{"formula": "a-InGaZnO (In:Ga:Zn = 4:2:3)", "case": "In atom (bonded to 5 O at 2.04 to 2.23 Å), defect-free, quenched sample 5", "xc": "r2SCAN", "remark": "such values missed their lab check, which had only other elements; a learned potential made the glass", "¹¹⁵In quadrupolar coupling constant C_Q [MHz]": 170, "electric field gradient asymmetry parameter": 0.83}
{"formula": "a-InGaZnO (In:Ga:Zn = 2:1:2)", "case": "In atom (bonded to 5 O at 2.07 to 2.51 Å), defect-free, quenched sample 3", "xc": "r2SCAN with semicore states", "remark": "such values missed their lab check, which had only other elements; a learned potential made the glass; the sign means little, as η is near 1", "¹¹⁵In quadrupolar coupling constant C_Q [MHz]": -232}
{"formula": "InGaZnO4 in the amorphous phase", "case": "In atom (bonded to 5 O; to 6 O without the defect; 2.48 Å from the defect) at an O vacancy holding one H (charge -1; as H on metal; the missing O was bonded to 1 In, 2 Ga and 1 Zn; nearest metals Zn at 1.8 Å, Ga at 2.2 Å, Ga at 2.4 Å, In at 2.5 Å and Ga at 2.9 Å)", "xc": "r2SCAN", "remark": "such values missed their lab check, which had only other elements; a learned potential made the glass; it may ionize in a larger cell; metals trap two of the electrons, and in HSE06 such forms are almost never as stable as charge +1; includes a lasting rearrangement of the glass", "¹¹⁵In quadrupolar coupling constant C_Q [MHz]": 332, "electric field gradient asymmetry parameter": 0.18}
{"formula": "a-InGaZnO (In:Ga:Zn = 4:1:1)", "case": "In atom (bonded to 5 O; 3.68 Å from the defect) at an O vacancy (charge 0; the missing O was bonded to 3 In and 1 Zn; nearest metals Zn at 1.9 Å, In at 2.0 Å, In at 2.1 Å, In at 2.3 Å and In at 3.7 Å)", "xc": "r2SCAN", "remark": "such values missed their lab check, which had only other elements; a learned potential made the glass; it may ionize in a larger cell", "¹¹⁵In quadrupolar coupling constant C_Q [MHz]": -208, "electric field gradient asymmetry parameter": 0.74}
{"formula": "amorphous In2O3", "case": "In atom (bonded to 5 O; 2.59 Å from the defect) at an O vacancy holding two H (charge +2; as one H on metal and a hydroxyl; the missing O was bonded to 4 In; nearest metals In at 1.9 Å, In at 2.2 Å, In at 2.3 Å, In at 2.5 Å and In at 3.7 Å)", "xc": "HSE06 on r2SCAN geometries", "remark": "such values missed their lab check, which had only other elements; a learned potential made the glass; the sign means little, as η is near 1", "¹¹⁵In quadrupolar coupling constant C_Q [MHz]": 274}
{"formula": "amorphous indium-zinc oxide (1:1 In:Zn)", "case": "In atom (bonded to 6 O; 3.90 Å from the defect) at interstitial H (charge -1; as H on metal; nearest metals In at 1.8 Å, Zn at 2.3 Å, Zn at 2.7 Å, Zn at 2.9 Å and Zn at 3.0 Å)", "xc": "LAK on r2SCAN geometries", "remark": "such values missed their lab check, which had only other elements; a learned potential made the glass; usually not the lowest form at this charge; includes a lasting rearrangement of the glass", "¹¹⁵In quadrupolar coupling constant C_Q [MHz]": -354}
{"formula": "amorphous indium-gallium oxide (3:1 In:Ga)", "case": "In atom (bonded to 6 O; 2.76 Å from the defect) at interstitial H (charge -1; as a hydroxyl; nearest metals In at 2.6 Å, In at 2.8 Å, In at 2.8 Å, In at 2.9 Å and Ga at 3.0 Å)", "xc": "HSE06 on r2SCAN geometries", "remark": "such values missed their lab check, which had only other elements; a learned potential made the glass; the structure isn't a minimum in HSE06; it may ionize in a larger cell; metals trap two of the electrons, and in HSE06 such forms are almost never as stable as charge +1; includes a lasting rearrangement of the glass", "¹¹⁵In quadrupolar coupling constant C_Q [MHz]": -165}
{"formula": "amorphous indium-zinc oxide (1:3 In:Zn)", "case": "In atom (bonded to 6 O; to 5 O without the defect; 2.68 Å from the defect) at interstitial H (charge -1; as a hydroxyl; nearest metals Zn at 2.3 Å, Zn at 2.4 Å, In at 2.7 Å, Zn at 2.7 Å and Zn at 2.8 Å)", "xc": "LAK on r2SCAN geometries", "remark": "such values missed their lab check, which had only other elements; a learned potential made the glass; it may ionize in a larger cell; metals trap two of the electrons, and in HSE06 such forms are almost never as stable as charge +1", "¹¹⁵In quadrupolar coupling constant C_Q [MHz]": -102}
{"formula": "a-InGaZnO (In:Ga:Zn = 2:3:1)", "case": "In atom (bonded to 5 O; to 6 O without the defect; 2.67 Å from the defect) at an O vacancy (charge +2; the missing O was bonded to 1 In, 2 Ga and 1 Zn; nearest metals Ga at 1.9 Å, Ga at 2.2 Å, Zn at 2.3 Å, In at 2.7 Å and Ga at 3.0 Å)", "xc": "LAK on r2SCAN geometries", "remark": "such values missed their lab check, which had only other elements; a learned potential made the glass", "¹¹⁵In quadrupolar coupling constant C_Q [MHz]": -140}
{"formula": "a-InGaZnO (In:Ga:Zn = 5:1:6)", "case": "In atom (bonded to 6 O at 2.07 to 2.30 Å), defect-free, quenched sample 1", "xc": "LAK on r2SCAN geometries", "remark": "such values missed their lab check, which had only other elements; a learned potential made the glass", "¹¹⁵In quadrupolar coupling constant C_Q [MHz]": 196}
{"formula": "amorphous In-Zn oxide (In:Zn = 1:2)", "case": "In atom (bonded to 6 O at 2.11 to 2.41 Å), defect-free, quenched sample 2", "xc": "r2SCAN", "remark": "such values missed their lab check, which had only other elements; a learned potential made the glass", "¹¹⁵In quadrupolar coupling constant C_Q [MHz]": -218, "electric field gradient asymmetry parameter": 0.87}
{"formula": "a-InGaZnO (In:Ga:Zn = 5:1:3)", "case": "In atom (bonded to 5 O; to 6 O without the defect; 2.70 Å from the defect) at interstitial H (charge -1; as a hydroxyl; nearest metals In at 2.5 Å, In at 2.6 Å, In at 2.6 Å, In at 2.7 Å and Zn at 3.4 Å)", "xc": "LAK on r2SCAN geometries", "remark": "such values missed their lab check, which had only other elements; a learned potential made the glass; it may ionize in a larger cell; metals trap two of the electrons, and in HSE06 such forms are almost never as stable as charge +1; includes a lasting rearrangement of the glass", "¹¹⁵In quadrupolar coupling constant C_Q [MHz]": 185}
{"formula": "a-InGaZnO (In:Ga:Zn = 10:1:1)", "case": "In atom (neighbours O at 2.08, 2.11, 2.21 and 2.39 Å; H at 1.80 Å; nearest metal Ga at 3.29 Å; 1.8 Å from the defect) at interstitial H (charge -1; as H on metal; nearest metals In at 1.8 Å, In at 2.7 Å, In at 2.7 Å, In at 3.1 Å and In at 3.1 Å)", "xc": "HSE06 on r2SCAN geometries", "remark": "such values missed their lab check, which had only other elements; a learned potential made the glass; usually not the lowest form at this charge", "¹¹⁵In quadrupolar coupling constant C_Q [MHz]": -292, "electric field gradient asymmetry parameter": 0.60}
{"formula": "amorphous indium-gallium oxide (1:5 In:Ga)", "case": "In atom (bonded to 5 O at 2.07 to 2.37 Å), defect-free, quenched sample 1", "xc": "r2SCAN with semicore states", "remark": "such values missed their lab check, which had only other elements; a learned potential made the glass", "¹¹⁵In quadrupolar coupling constant C_Q [MHz]": 437}
{"formula": "a-InGaZnO (In:Ga:Zn = 2:1:1)", "case": "In atom (bonded to 6 O; 3.94 Å from the defect) at interstitial H (charge -1; as H on metal; nearest metals Ga at 1.6 Å, In at 2.1 Å, Ga at 2.9 Å, Ga at 3.3 Å and Ga at 3.7 Å)", "xc": "HSE06 on r2SCAN geometries", "remark": "such values missed their lab check, which had only other elements; a learned potential made the glass; usually not the lowest form at this charge; includes a lasting rearrangement of the glass", "¹¹⁵In quadrupolar coupling constant C_Q [MHz]": -311}
{"formula": "amorphous In-Ga-Zn oxide (In:Ga:Zn = 3:1:1)", "case": "In atom (neighbours O at 2.08, 2.12, 2.17, 2.17 and 2.18 Å; nearest metal In at 3.24 Å; 2.22 Å from the defect) at an O vacancy (charge +2; the missing O was bonded to 2 In and 1 Ga; nearest metals Ga at 1.9 Å, In at 2.2 Å, In at 2.2 Å, In at 3.4 Å and In at 3.8 Å)", "xc": "HSE06 on r2SCAN geometries", "remark": "such values missed their lab check, which had only other elements; a learned potential made the glass; includes a lasting rearrangement of the glass", "¹¹⁵In quadrupolar coupling constant C_Q [MHz]": -124, "electric field gradient asymmetry parameter": 0.47}
{"formula": "amorphous indium-zinc oxide (2:1 In:Zn)", "case": "In atom (bonded to 6 O; 3.80 Å from the defect) at an O vacancy holding one H (charge +1; as H on metal; the missing O was bonded to 3 In; nearest metals In at 2.0 Å, In at 2.1 Å, In at 2.8 Å, In at 3.3 Å and In at 3.7 Å)", "xc": "HSE06 on r2SCAN geometries", "remark": "such values missed their lab check, which had only other elements; a learned potential made the glass", "¹¹⁵In quadrupolar coupling constant C_Q [MHz]": -309}
{"formula": "a-InGaZnO (In:Ga:Zn = 3:1:2)", "case": "In atom (bonded to 6 O; to 5 O without the defect; 3.66 Å from the defect) at interstitial H (charge +1; as a hydroxyl; nearest metals In at 2.6 Å, In at 2.6 Å, In at 2.7 Å, In at 3.1 Å and In at 3.3 Å)", "xc": "r2SCAN", "remark": "such values missed their lab check, which had only other elements; a learned potential made the glass", "¹¹⁵In quadrupolar coupling constant C_Q [MHz]": 321, "electric field gradient asymmetry parameter": 0.47}
{"formula": "amorphous In-Ga-Zn oxide (In:Ga:Zn = 1:2:1)", "case": "In atom (bonded to 5 O; to 6 O without the defect; 2.47 Å from the defect) at an O vacancy (charge +2; the missing O was bonded to 3 In; nearest metals In at 2.3 Å, In at 2.5 Å, In at 2.7 Å, Ga at 3.3 Å and Ga at 3.9 Å)", "xc": "LAK on r2SCAN geometries", "remark": "such values missed their lab check, which had only other elements; a learned potential made the glass", "¹¹⁵In quadrupolar coupling constant C_Q [MHz]": -327}